First-principles data

- Ag2ScPd2 (C2/m): HSE06 density of states within about 0.2 eV of the Fermi level 0.348 states/eV per atom
- GaPSiS (P3m1): PBEsol+D3(BJ) (remark: doubtful: the gap is so narrow that the bands may be inverted) electron effective mass 0.36 m_e
- HfSnPtSe6 (R3), biaxial ε∥ = -1.2%, (0001) plane: vdW-DF3-opt2 volume 24 Å³/atom
- Ca7MgSeSTe6 (Pm): PBEsol volume 35 Å³/atom
- KMgCuS2 (P2/c), +4.5% shear deformation between [001] and [010]: HSE06+BSE binding energy of the lowest direct exciton 0.580 eV, refractive index at 589 nm with excitons 2.271
- InCu2PSe4 (I-42m): r²SCAN lowest optical phonon at the zone centre (negative if imaginary) 37.42 cm⁻¹
- In2BiSbSe4Te2 (Cm): r²SCAN (remark: doubtful: it includes the strain energy of another functional's geometry) formation energy -0.5 eV/atom
- In2Se2BrI (Cm): rVV10 (remark: doubtful: it relaxed to a cell whose proportions differ from the given one's by over 8%) formation energy -0.7 eV/atom